Calculated properties

With DFT (r2SCAN), we obtain for CaZn2Sn2 (No. 129) a DOS at the Fermi level of 0.20 per eV per atom.
With DFT (r2SCAN), we obtain for Ni4Zn3Si (No. 123) a reflectance at 450 nm of 37 %, a reflectance at 550 nm of 54 %, a reflectance at 633 nm of 60 % and a reflectance at 650 nm of 61 %.
Calculations on La5Sn2Te2 (No. 64) with r2SCAN+rVV10 yield a density of states at the Fermi level with spin-orbit coupling of 0.74 per eV per atom.
With DFT (r2SCAN), we obtain for Sc2NiCu (No. 123) a magnitude of the Ni quadrupole coupling constant of 0.452 MHz, a highest nuclear quadrupole resonance frequency of nickel of 0.226 MHz, a copper electric field gradient (Vzz) of -0.14 ×10²¹ V/m², an EFG asymmetry (Cu) of 0.00, a magnitude of the Cu quadrupole coupling constant of 0.738 MHz and a highest nuclear quadrupole resonance frequency of copper of 0.369 MHz.
With hybrid DFT (HSE06), we obtain for K2UCl6 (No. 2) a theoretical band gap of 3.2 eV.
With DFT (r2SCAN), we obtain for MoRhPdPt (No. 99) a mean atoms-in-molecules (AIM) basin volume for Mo of 12.5 Å³, a mean atoms-in-molecules (AIM) basin volume for Rh of 15.0 Å³, a mean atoms-in-molecules (AIM) basin volume for Pd of 15.0 Å³ and a mean atoms-in-molecules (AIM) basin volume for Pt of 16.8 Å³.
Calculations on Sm3InS6 (No. 58) with DFT (r2SCAN) yield a shortest In–S bond length of 2.46 Å and a shortest Sm–S bond length of 2.78 Å.
Calculations on VWIrPt (Pmmm) with DFT (r2SCAN) yield a ratio of absorption cross-section to particle volume for a small sphere suspended in water at wavelengths of 400 to 700 nm of 8.5 μm²/μm³ and a ratio of absorption cross-section to particle volume for a small sphere suspended in water at wavelengths of 700 to 1350 nm of 4.1 μm²/μm³.